DFT results

amorphous SiO2 with 4.1 OH/nm², band of the Hf-Cl stretch of Cl bonded to Hf (mixed with the torsion of OH bonded to Si; one mode per cell) at the reacting site before the step O-H* + O-HfCl3* → (O)2HfCl2* + HCl (earlier: HfCl4 binds at O-H and loses Cl as HCl), 1.5 nm² per periodic cell by DFT (PBEsol) (remark: one small patch, and a learned potential made the glass) => mean bond length ⟨r⟩ of the stretching bonds 2.298 Å
otherwise H-terminated Si(111), band of the Si-Ge stretch of GeH3 bonded to Si (mixed with the motion of the slab's own bonds; one mode per cell) at the reacting site after the step GeH4(g) → GeH3* + H* (at two neighbouring top atoms (bare Si and bare Si)), 1.2 nm² per periodic cell by rev-vdW-DF2 (remark: the product may have lower forms) => mean bond length ⟨r⟩ of the stretching bonds 2.394 Å